First-principles data

- scandium zirconium tantalum oxide ScZrTaO<sub>6</sub> (P4<sub>2</sub>nm), (100) slab, slab thickness = 4.8 Å: HISS+SOC (remark: doubtful: it includes the strain energy of another functional's geometry) surface energy γ 1.28 J m-2
- MgHf<sub>4</sub>In<sub>5</sub> intermetallic (P4/mmm), (101) slab, slab thickness = 6.1 Å: HISS calculated E<sub>g</sub> 0.00 eV